Within PBEsol+D3, Ca2Au2AsSb [P3m1, No. 156] is found to have a calculated energy gap of 0.00 eV.